DD-r²SCAN gives a complex of a substitutional Se dopant and a substitutional Se dopant in Si (elemental silicon) (most stable geometry for each charge state) a transition level above valence band (+2/+1) of 0.66 eV, a pressure coefficient of the transition level's height above the valence band (+2/+1) of -8 meV/GPa and a pressure coefficient of the transition level's depth below the conduction band (+2/+1) of -9 meV/GPa.
DD-r²SCAN predicts that W on Hf's site next to interstitial H in monoclinic HfO2 in P21/c (net spin 2 μB at charge -1 and 1 μB at charge -2, in a metastable form at charge -2) has a transition level above valence band (-1/-2) of 6.16 eV and a transition level below conduction band (-1/-2) of 0.42 eV.
HISS gives F on S's site in 2H-MoS2 in P63/mmc (net spin 0 μB at charge +1 and 1 μB at charge 0) (remark: this method missed its lab check) a transition level above valence band (+1/0) of 0.45 eV and a transition level below conduction band (+1/0) of 0.87 eV.
HISS predicts that As on Si's site next to B on C's site in 4H-SiC in P63mc (on the quasi-cubic site of C and the quasi-cubic site of Si, net spin 1 μB at charge +1 and 0 μB at charge 0) (remark: this method missed its lab check) has a transition level above valence band (+1/0) of 0.26 eV and a transition level below conduction band (+1/0) of 3.42 eV.
HSE06 + a hydrogenic model with r²SCAN's band mass gives Se at the P position in cubic Al3GaP4 in P-43m, #215 (ordered phase of the alloy) (remark: this method missed its lab check) a transition level above valence band (+1/0) of 2.16 eV and a transition level below conduction band (+1/0) of 0.15 eV.
r²SCAN with HSE06 band edges gives Au at the Ti position in cubic strontium titanium trioxide (remark: spin-orbit coupling matters here, and is left out; less sure for a partly filled d or f shell; a charge may not be stable; the host's gap is unsure) a transition level above valence band (+1/0) of 1.99 eV, a transition level below conduction band (+1/0) of 1.34 eV, a transition level above valence band (0/-1) of 2.05 eV and a transition level below conduction band (0/-1) of 1.28 eV.
DD-r²SCAN predicts that a complex of antisite Ga on the Zn sublattice and the O self-interstitial in monoclinic InGaZnO4 (indium gallium zinc oxide) in P2/m, #10 (no cation disorder, net spin moment per supercell 1 μB in charge state 0 and 0 μB in charge state -1) (remark: one charge is never the lowest (negative U)) has a transition level above valence band (0/-1) of 2.29 eV and a transition level below conduction band (0/-1) of 1.79 eV.
HSE06 predicts that Cd on Al's site in Al8SbAs7 in F-43m (an ordered alloy, on the 16e site with 3 As + 1 Sb neighbours at a mean 2.49 Å) (remark: not checked against measurements) has a transition level above valence band (0/-1) of 0.74 eV and a transition level below conduction band (0/-1) of 0.92 eV.
HSE06 gives an oxygen–silicon divacancy in sinoite (disilicon dinitride oxide) (most stable geometry for each charge state) (remark: the spin is unsure; not checked against measurements) a transition level above valence band (0/-1) of 2.29 eV, a pressure coefficient of the transition level's height above the valence band (0/-1) of 23 meV/GPa and a pressure coefficient of the transition level's depth below the conduction band (0/-1) of 35 meV/GPa.
HSE06 gives N on O's site next to Y on Ti's site in anatase TiO2 in I41/amd (in its lowest form at each charge) (remark: the pair may not be bound; its two charges lie on unlike sites or axes; not checked against measurements) a transition level above valence band (+1/-2) of 2.46 eV, a pressure coefficient of the transition level's height above the valence band (+1/-2) of -6 meV/GPa and a pressure coefficient of the transition level's depth below the conduction band (+1/-2) of 4 meV/GPa.
DD-r²SCAN gives a complex of Mg at the Si position and Ti at the Si position in β-trisilicon tetranitride (net magnetization 0 μB (q = -2), 1 μB (q = -3)) (remark: the pair isn't bound at some charges) a transition level above valence band (-2/-3) of 5.42 eV and a transition level below conduction band (-2/-3) of 1.53 eV.
HSE06 on r²SCAN geometries gives an extra Mo atom in amorphous Ga2O3 (mean over cells' lowest sites) (remark: not checked against measurements; a learned potential made the glass; charge or spin leaves the guest in some cells; an electronic state is unsure; this method may prefer other sites) a transition level above valence band (+5/+4) of 2.06 eV.
r²SCAN+rVV10 gives intralayer Nb interstitial in free-standing monolayer 2H-WS2 (remark: the same atoms are lower as another defect; such values missed their lab check) a transition level above valence band (+1/0) of 0.26 eV, a transition level below conduction band (+1/0) of 1.72 eV, a transition level relative to the vacuum level (+1/0) of -5.70 eV, a transition level above valence band (0/-1) of 1.21 eV, a transition level below conduction band (0/-1) of 0.76 eV and a transition level relative to the vacuum level (0/-1) of -4.74 eV.
DD-r²SCAN predicts that Cu on Ga's site next to N on As's site in zinc-blende GaAs in F-43m (in its lowest form at each charge) (remark: the spin is unsure) has a transition level above valence band (0/-1) of 0.18 eV, a pressure coefficient of the transition level's height above the valence band (0/-1) of -1 meV/GPa and a pressure coefficient of the transition level's depth below the conduction band (0/-1) of 114 meV/GPa.
r²SCAN+rVV10 on r²SCAN geometries gives interstitial Rh in amorphous ZnSnO3 (most stable site in each amorphous cell, cell-averaged) (remark: not checked against measurements; a learned potential made the glass; charge or spin leaves the guest in some cells; a charge between them is left out, as it didn't stay on the guest; inside a band) a transition level above valence band (+3/-1) of 1.40 eV.
HISS predicts that Sn at the La position in A-lanthanum sesquioxide (N↑ − N↓ equivalent to 0 μB at q = -1 and 1 μB at q = -2, higher-lying local minimum at q = -1) (remark: one charge is never the lowest (negative U); the host itself traps this carrier about as well; this method missed its lab check) has a transition level above valence band (-1/-2) of 5.63 eV and a transition level below conduction band (-1/-2) of 0.26 eV.
HISS gives Pd at the Ga position in beta-gallium sesquioxide (Ga sublattice position coordinated by 6 O atoms, mean separation 2.00 Å, total spin magnetization 1 μB (charge state 0), 2 μB (charge state -1)) (remark: this method missed its lab check) a transition level above valence band (0/-1) of 3.52 eV and a transition level below conduction band (0/-1) of 1.87 eV.
DD-RSH-CAM gives interstitial Ta in monoclinic ZrO2 in P21/c (remark: a lower state may be missing; spin-orbit coupling matters here, and is left out; less sure for a partly filled d or f shell; this method missed its lab check) a transition level above valence band (0/-1) of 5.45 eV and a transition level below conduction band (0/-1) of 0.88 eV.
HISS gives a complex of a substitutional In dopant and a substitutional N dopant in Ge (germanium) (net magnetization 0 μB (q = 0), 1 μB (q = -1)) (remark: depends on the cell's size; this method missed its lab check) a transition level above valence band (0/-1) of 0.93 eV and a transition level below conduction band (0/-1) of 0.13 eV.
r²SCAN with HSE06 band edges gives Au on Te's site in alpha-TeO2 in P41212 (remark: spin-orbit coupling matters here, and is left out; less sure for a partly filled d or f shell; an unsure finite-size correction; the carriers may be the host's own; a charge may not be stable; the host's gap may be too narrow) a transition level above valence band (-3/-5) of 3.71 eV and a transition level below conduction band (-3/-5) of 0.46 eV.
DD-RSH-CAM gives Au on Sc's site in ScAl7N8 in Cm (an ordered alloy) (remark: spin-orbit coupling matters here, and is left out; less sure for a partly filled d or f shell; the carriers may be the host's own; a charge may not be stable) a transition level above valence band (+2/+1) of 0.59 eV and a transition level below conduction band (+2/+1) of 5.41 eV.
HSE06 gives Ir at the Ge position in triclinic Ge4SeS3 in P-1, #2 (ordered alloy, 2i site coordinated by 2 S and 1 Se, mean distance 2.48 Å) (remark: spin-orbit coupling matters here, and is left out; less sure for a partly filled d or f shell; a charge may not be stable) a transition level above valence band (-2/-3) of 1.27 eV and a transition level below conduction band (-2/-3) of 0.37 eV.
G0W0@r²SCAN + r²SCAN relaxation energies predicts that Rh on Ta's site in Ta3N5 in Cmcm (on the 8f site with 6 N neighbours at a mean 2.09 Å) (remark: less sure for a partly filled d or f shell; not converged with the cell's size; not checked against measurements) has a transition level above valence band (-1/-2) of 1.08 eV.
DD-RSH-CAM predicts that Ir at the Zn position in tetragonal ZnMgSe2 in P-4m2, #115 (ordered phase of the alloy) (remark: spin-orbit coupling matters here, and is left out; less sure for a partly filled d or f shell) has a transition level above valence band (+2/+1) of 0.49 eV, a transition level below conduction band (+2/+1) of 3.26 eV, a transition level above valence band (+1/0) of 1.11 eV, a transition level below conduction band (+1/0) of 2.65 eV, a transition level above valence band (0/-1) of 2.94 eV and a transition level below conduction band (0/-1) of 0.81 eV.